compound & space group & method & result \\
\hline
AuAsO₃ & C2/m & r2SCAN & elastic stiffness constant C44 11.4 GPa; elastic stiffness constant C55 25.6 GPa; elastic stiffness constant C66 57.2 GPa; elastic stiffness constant C15 6.3 GPa; elastic stiffness constant C25 1.1 GPa; elastic stiffness constant C35 28.1 GPa \\
CH₇N₇O₄ & P1̄ & r2SCAN+rVV10 & elastic stiffness constant C11 42.7 GPa; elastic stiffness constant C12 5.8 GPa; elastic stiffness constant C13 32.8 GPa; elastic stiffness constant C22 22.6 GPa; elastic stiffness constant C23 13.0 GPa; elastic stiffness constant C33 40.0 GPa \\
Y₂Cu₂O₅ & Pna2₁ & r2SCAN & elastic stiffness constant C11 222 GPa; elastic stiffness constant C12 76.5 GPa; elastic stiffness constant C13 110 GPa; elastic stiffness constant C22 196 GPa; elastic stiffness constant C23 86.3 GPa; elastic stiffness constant C33 217 GPa \\
Sr2AlSbSe5 & Cmc21 & r2SCAN+rVV10 & elastic stiffness constant C11 94.2 GPa; elastic stiffness constant C12 26.2 GPa; elastic stiffness constant C13 32.0 GPa; elastic stiffness constant C22 68.2 GPa; elastic stiffness constant C23 32.3 GPa; elastic stiffness constant C33 62.5 GPa \\
YSc₂MgPt₄ & R3̄m & r2SCAN & elastic stiffness constant C11 198 GPa; elastic stiffness constant C12 101 GPa; elastic stiffness constant C13 99.4 GPa; elastic stiffness constant C33 109 GPa; elastic stiffness constant C44 37.8 GPa; elastic stiffness constant C14 -12.0 GPa \\
BaPtS₆ & P1̄ & r2SCAN+rVV10 & elastic stiffness constant C11 84.0 GPa; elastic stiffness constant C12 9.3 GPa; elastic stiffness constant C13 11.6 GPa; elastic stiffness constant C22 57.6 GPa; elastic stiffness constant C23 10.4 GPa; elastic stiffness constant C33 38.3 GPa \\
Ti₆InSn & Pm3̄ & r2SCAN & elastic stiffness constant C11 226 GPa; elastic stiffness constant C12 55.2 GPa; elastic stiffness constant C44 51.9 GPa \\
La₂NiGa₂ & C2/m & r2SCAN & elastic stiffness constant C11 99.0 GPa; elastic stiffness constant C12 50.2 GPa; elastic stiffness constant C13 40.0 GPa; elastic stiffness constant C22 62.5 GPa; elastic stiffness constant C23 53.5 GPa; elastic stiffness constant C33 98.8 GPa \\